hexagonal BN, vacancy-nitrogen pair (Va(B)–N(B)), at the measured lattice, charge 0, spin 1/2, about Cs symmetry, nucleus: N with 3 B at 1.44 to 1.49 Å, 2.46 Å from the atom with the most spin by DD-PBE0 on HSE06 geometries => a_iso(¹⁴N) 9.38 MHz, dipolar hyperfine coupling T of ¹⁴N (A∥ = A_iso + 2T) 1.47 MHz, Voronoi spin population of the atom 0.023 electrons
2H-AlN, vacancy-zinc pair (Va(N)–Zn(Al)), charge -1, spin 1/2, about Cs symmetry, nucleus: N with 4 Al at 1.87 to 1.91 Å, 4.84 Å from the atom with the most spin, mean of 2 alike by DD-PBE0 on HSE06 geometries => a_iso(¹⁴N) 17.6 MHz, dipolar hyperfine coupling T of ¹⁴N (A∥ = A_iso + 2T) 1.63 MHz, C_Q(¹⁴N) 0.14 MHz, Voronoi spin population of the atom 0.040 electrons